PBEsol gives Pt3Sn4 (No. 12) a lowest q = 0 optical phonon frequency ν_opt (minus sign if imaginary) of 52.99 cm-1.
MACE-MPA-0 (machine-learned potential) gives BeZnTe2 (P3m1) a lowest q = 0 optical phonon frequency ν_opt (minus sign if imaginary) of 54.83 cm-1.
PBEsol gives MgFeRhPt (F-43m) a lowest q = 0 optical phonon frequency ν_opt (minus sign if imaginary) of 137.7 cm-1.
PET-OMat-S (machine-learned potential) gives Y3PS2 (No. 164) a lowest q = 0 optical phonon frequency ν_opt (minus sign if imaginary) of 107.0 cm-1.
PBEsol gives Al2GeS (I-42d) a lowest q = 0 optical phonon frequency ν_opt (minus sign if imaginary) of 86.25 cm-1.
SevenNet-0 (machine-learned potential) predicts that YPd4Sb2 (No. 136) has a lowest q = 0 optical phonon frequency ν_opt (minus sign if imaginary) of 24.54 cm-1.
PBEsol gives HfWN (No. 156) a lowest q = 0 optical phonon frequency ν_opt (minus sign if imaginary) of 113.9 cm-1.
PBEsol predicts that HfAlC2 (No. 123) has a lowest q = 0 optical phonon frequency ν_opt (minus sign if imaginary) of 153.0 cm-1.
PET-MAD-S 1.6 (machine-learned potential) gives Hf6VAs2 (No. 189) a lowest q = 0 optical phonon frequency ν_opt (minus sign if imaginary) of 80.97 cm-1.
MACE-MPA-0 (machine-learned potential) predicts that TiCo6Al5 (Cmmm) has a lowest q = 0 optical phonon frequency ν_opt (minus sign if imaginary) of 153.3 cm-1.
PET-OMat-S (machine-learned potential) predicts that Sr6S5Se (No. 12) has a lowest q = 0 optical phonon frequency ν_opt (minus sign if imaginary) of 92.13 cm-1.
MACE-MPA-0 (machine-learned potential) gives Fe2Pt2PdNi2 (C2/m) a lowest q = 0 optical phonon frequency ν_opt (minus sign if imaginary) of 93.91 cm-1.
PET-OMAD-S (machine-learned potential) gives Au2Sn2Sb (Cmc21) a lowest q = 0 optical phonon frequency ν_opt (minus sign if imaginary) of 24.84 cm-1.
SevenNet-l3i5 (machine-learned potential) predicts that Sc5FeZn4 (P4/mmm) has a lowest q = 0 optical phonon frequency ν_opt (minus sign if imaginary) of 22.59 cm-1.
MACE-MPA-0 (machine-learned potential) predicts that SrCa2Zn2Si2 (No. 166) has a lowest q = 0 optical phonon frequency ν_opt (minus sign if imaginary) of 57.42 cm-1.
PBEsol predicts that Co2Ni8Zn (No. 12) has a lowest q = 0 optical phonon frequency ν_opt (minus sign if imaginary) of 154.0 cm-1.
PBEsol gives Cs2AuCuSe2 (C2/m) a lowest q = 0 optical phonon frequency ν_opt (minus sign if imaginary) of 22.99 cm-1.
PBEsol predicts that Co2Pd2Ni (I4mm) has a lowest q = 0 optical phonon frequency ν_opt (minus sign if imaginary) of 107.4 cm-1.
PBEsol predicts that Cr2Fe (No. 69) has a lowest q = 0 optical phonon frequency ν_opt (minus sign if imaginary) of 143.1 cm-1.
PET-OMat-S (machine-learned potential) gives RhCo4 (No. 166) a lowest q = 0 optical phonon frequency ν_opt (minus sign if imaginary) of 81.32 cm-1.
rVV10 gives Hf2TiTe6 (No. 148) a lowest q = 0 optical phonon frequency ν_opt (minus sign if imaginary) of 56.80 cm-1.
PBEsol predicts that Ti3IrCo2 (No. 164) has a lowest q = 0 optical phonon frequency ν_opt (minus sign if imaginary) of 73.61 cm-1.
PBEsol gives Mo4C3 (No. 160) a lowest q = 0 optical phonon frequency ν_opt (minus sign if imaginary) of 88.92 cm-1.
MACE-MPA-0 (machine-learned potential) predicts that Ta2Mo (No. 164) has a lowest q = 0 optical phonon frequency ν_opt (minus sign if imaginary) of 116.4 cm-1.